orthorhombic FeTi<sub>3</sub> (Cmcm, No. 63), neutral iron self-interstitial, 24 atoms per supercell by r²SCAN => maximum host-atom displacement 0.190 Å
rhombohedral CdK<sub>2</sub>Rb<sub>2</sub>P<sub>2</sub> (R-3m, No. 166), (11-20) surface, thickness t = 14.5 Å by SG4 => E<sub>vac</sub> − E<sub>VBM</sub> 2.5 eV
InGa5PSb5 (P3m1), Zn substituting for Ga (site 1 of 5), 1 in 20 by GGA-PBEsol (remark: doubtful: the moment doesn't fit the electron count, so bands are partly filled on this k-mesh) => calculated HOMO-LUMO energy gap ΔE<sub>HL</sub> 0.000 eV
rhombohedral Cd<sub>3</sub>Mg<sub>2</sub>S<sub>3</sub>Se<sub>2</sub> (R3m, No. 160), (11-20) surface, thickness t = 8.3 Å by BEEF-vdW => calculated band-gap energy 1.9 eV
tetragonal AlAgTe<sub>2</sub> (I-42d, No. 122) by GGA-PBEsol (remark: doubtful) => static dielectric constant κ 11
monoclinic SnZrSe<sub>4</sub> (P2/m, No. 10), two-dimensional (2D) nanosheet, thickness of 2 layers by vdW-DF-cx => E<sub>vac</sub> − E<sub>F</sub> 6.1 eV
monoclinic ordered Hg<sub>0.125</sub>Zn<sub>0.875</sub>S (Cm, No. 8), neutral zinc vacancy (site 4 of 7), vs. pure elements, 32 atoms/cell by LDA (remark: doubtful: it includes the strain energy of another functional's geometry) => defect formation enthalpy ΔH<sub>f</sub> 4.2 eV
trigonal Ge<sub>2</sub>Bi<sub>2</sub>S<sub>5</sub> (P-3m1, No. 164), two-dimensional (2D) nanosheet, thickness of 2 layers by TPSS => E<sub>vac</sub> − E<sub>VBM</sub> 5.8 eV
Zr2Ta4C5Si (Pm), Mn substituting for Ta (6-fold site), 1 in 8 by LDA => DOS within ~0.4 eV of E<sub>F</sub> 0.373 states/eV per atom, DOS spin polarization near E<sub>F</sub> 7.45 %, total spin moment m<sub>s</sub> of the cell 2.796 μB, maximum spin magnetic moment on a single atom 2.775 μB
Sb2SeS2, sheet by r2SCAN+D4 => harmonic average of the effective mass of holes over crystal directions 0.717 mₑ
orthorhombic FeAgF<sub>4</sub> (Cmcm, No. 63), manganese substitutional on iron, 1 out of 6 by HSE06 (remark: not the ground state) => calculated width of the largest electronic gap close to E<sub>F</sub> 3.184 eV, calculated HOMO-LUMO energy gap ΔE<sub>HL</sub> 3.184 eV, total spin moment m<sub>s</sub> of the cell 29 μB, maximum spin magnetic moment on a single atom 4.258 μB
Li4SnPbI8 (P-1) by N12 => electron effective mass 0.29 mₑ
tetragonal Y<sub>2</sub>CaO<sub>2</sub> (I4/mmm, No. 139) by LDA (remark: doubtful: it includes the strain energy of another functional's geometry) => formation enthalpy -2.5 eV atom⁻¹
tetragonal NbCs<sub>2</sub>Cl<sub>4</sub>I<sub>2</sub> (I4/mmm, No. 139), (100) surface, thickness t = 3.9 Å by optB88-vdW (remark: doubtful: it includes the strain energy of another functional's geometry) => surface energy 0.2 J/m2
orthorhombic MoTi<sub>4</sub>Si<sub>3</sub> (Cmmm, No. 65), neutral hydrogen interstitial, 32 atoms per supercell by r2SCAN+D3(BJ) => DOS within ~0.4 eV of E<sub>F</sub> 0.691 states/eV per atom
tetragonal Pd<sub>5</sub>ZrAs (P4/mmm, No. 123), neutral arsenic antisite on the palladium site (11-fold site), vs. pure elements, 28 atoms/cell by r2SCAN+D3(BJ) => defect formation enthalpy ΔH<sub>f</sub> 1.8 eV
rhombohedral MoCa<sub>3</sub>O<sub>6</sub> (R-3, No. 148) by r²SCAN => lattice parameter along the a axis 9.347 Å, lattice parameter c 10.94 Å
rhombohedral HfLi<sub>2</sub>Cl<sub>6</sub> (R-3, No. 148), two-dimensional (2D) nanosheet, layer count 1 by r2SCAN+D3(BJ)-ATM => CBM depth below vacuum 3.8 eV
hexagonal AgAu<sub>5</sub> (P-62m, No. 189), (10-10) surface, thickness t = 17.2 Å by TM (remark: doubtful: it includes the strain energy of another functional's geometry) => surface energy 1.4 J/m2
ZrSe<sub>2</sub>Cl<sub>2</sub>, two-dimensional (2D) nanosheet by GGA-PBEsol => CBM depth below vacuum 4.4 eV
tetragonal PtCaGeSi<sub>2</sub> (I4mm, No. 107), lead substitutional on germanium, 1 out of 9 by vdW-DF3-opt2 (remark: doubtful: it includes the strain energy of another functional's geometry) => ΔE<sub>sub</sub> 1.2 eV
trigonal MnZr<sub>3</sub>Sc<sub>3</sub>As<sub>2</sub> (P31m, No. 157), neutral zirconium self-interstitial, vs. pure elements, 27 atoms/cell by LDA (remark: doubtful: it includes the strain energy of another functional's geometry) => defect formation enthalpy ΔH<sub>f</sub> 2.6 eV
triclinic Al<sub>3</sub>Ga<sub>4</sub>Ag (P-1, No. 2), neutral aluminum vacancy (10-fold site), 32 atoms per supercell by GGA-PBEsol => DOS within ~0.4 eV of E<sub>F</sub> 0.383 states/eV per atom
hexagonal Ni<sub>7</sub>W (P-6m2, No. 187), platinum substitutional on nickel (site 2 of 3), 1 out of 21 by r²SCAN => DOS within ~0.4 eV of E<sub>F</sub> 1.217 states/eV per atom
monoclinic FeB<sub>2</sub>O<sub>4</sub> (C2/c, No. 15), copper substitutional on iron, 1 out of 4 by HSE06 (remark: not the ground state) => calculated HOMO-LUMO energy gap ΔE<sub>HL</sub> 0.824 eV, total spin moment m<sub>s</sub> of the cell 13 μB, maximum spin magnetic moment on a single atom 3.652 μB
orthorhombic CdSrBaAs<sub>2</sub> (Cmc2<sub>1</sub>, No. 36), (100) surface, thickness t = 9.0 Å by GGA-PBEsol => E<sub>vac</sub> − E<sub>VBM</sub> 3.7 eV
Rb2LiCrBr6 (P-3m1), (10-10) surface, 18.9 Å film by LDA => magnetic moment per atom 0.3 μB per atom
AlB2-type MgB<sub>2</sub> (P6/mmm, No. 191) by HSE12s => DOS within ~0.4 eV of E<sub>F</sub> 0.160 states/eV per atom
HfPdCu (P4/mmm) by GGA-PBEsol (remark: without LO-TO splitting) => top zone-centre optical mode 186 cm^-1
Ba2Pt2Al (R-3m), (11-20) surface, 8.7 Å film by HISS => DOS within ~0.2 eV of E<sub>F</sub> 0.597 states/eV per atom
tetragonal YLaSb (P4/nmm, No. 129) by HISS => V/N 31 Å3/atom
Mg5InY8Ga2 (P4/mmm), middle pair by r²SCAN => DOS within ~0.4 eV of E<sub>F</sub> 0.730 states/eV per atom, E<sub>int</sub> of the pair (< 0 for attraction) 0.038 eV